crystal  symmetry  case  functional  magnetic moment per atom [μB/atom]
NiGeF4  C2/c  -  r2SCAN meta-GGA  0.33
hexagonal MoTiS₂Te₂  P-6m2  (0001) biaxial strain, ε = +0.75%  r2SCAN+rVV10  0.03
monoclinic RuAg₃F₇  Cm  -  DFT (PBEsol)  0.18
tetragonal ZnFe₂RuC  P4/mmm  under 15 GPa pressure  TM  0.77
orthorhombic Bi₂FeO₆  Pnnm  under 5 GPa pressure  DFT (PBEsol)  0.19
FeAgO4  I-4  +1.6% biaxial strain in the (100) plane  r2SCAN+rVV10  0.18
tetragonal RhCo₄Ir₃  P4mm  -  r2SCAN meta-GGA  1.14
Ni2Cu4Al  R3m  -  HSE06 hybrid DFT  0.16